First-principles data

Q: What does PBE+D3(BJ) give for an atomically thin sheet of Sb1 Sc1 Se1 Te2 [R3m, no. 160] (thickness 1 layer) (remark: doubtful)?
A: The CBM depth below vacuum is 4.84 eV.

Task: estimate the DFT-PBEsol result for the (11-20) surface of Cd1 Hg1 S1 Se1 [R3m, no. 160] (4.2 Å thin film).
Answer: CBM depth below vacuum 4.09 eV

Task: estimate the r²SCAN+D4 result for a sheet of Bi5SbTe9.
Answer: CBM depth below vacuum 4.30 eV

Q: What does PBE+D4 give for the (010) surface of As2 Ga3 P1 [Imm2, no. 44] (18.0 Å thin film)?
A: The CBM depth below vacuum is 4.01 eV.

Q: What does r²SCAN+D3(BJ) give for the (110) surface of O4 Ti1 Zr1 [C2/m, no. 12] (7.4 Å thin film)?
A: The CBM depth below vacuum is 3.67 eV.

Q: What does HSE06@PBE give for a sheet of HfNBr [Pmmn] (3 layers)?
A: The CBM depth below vacuum is 3.45 eV.

Task: estimate the DFT-PBE result for an atomically thin sheet of Ga1 In1 Se2 [C2/m, no. 12] (4 ML).
Answer: CBM depth below vacuum 4.40 eV

Task: estimate the BLYP+D3(BJ) result for the (100) surface of Al2 Ga1 P3 [Imm2, no. 44] (3.9 Å thin film).
Answer: CBM depth below vacuum 3.23 eV